DFT results

When a single Mn adatom on Hf(0001) is calculated with DFT (PBEsol) (remark: the adatom is metastable, as it's lower once it enters or rearranges the surface), the shortest interatomic distance to Hf at the equilibrium adsorption site (lowest in energy) is 2.65 Å, the adsorption height at the most stable site, measured from the clean surface's topmost atom is 1.95 Å and the Hirshfeld spin moment (absolute value) of the adsorbed atom at its global-minimum adsorption site is 3.58 μB.